Calculated properties

At the DFT-HSE06 level, monoclinic Ag2HgGeSe3Te [Cm] (at 1 GPa) shows a computed min. direct gap of 0.482 eV.